compound & case & theory & remark & quadrupolar coupling C_Q(²H) [MHz] & asymmetry ηQ of the quadrupole coupling tensor \\
\hline
amorphous InGaZnO4 generated with a cooling rate of 270 K/ps & H atom (neighbours Zn at 1.69 Å (which has 3 O), Zn at 1.72 Å (3 O), In at 2.34 Å (2 O); nearest O at 2.57 and 2.81 Å) at an O vacancy holding one H (charge -1; as H on metal; the missing O was bonded to 2 In and 2 Zn; nearest metals Zn at 1.7 Å, Zn at 1.9 Å, In at 2.7 Å, In at 2.7 Å and Ga at 3.2 Å) & HSE06 on r2SCAN geometries & such values missed their lab check, which had only other elements; a learned potential made the glass; metals trap two of the electrons, and in HSE06 such forms are almost never as stable as charge +1; includes a lasting rearrangement of the glass & 0.053 & 0.61 \\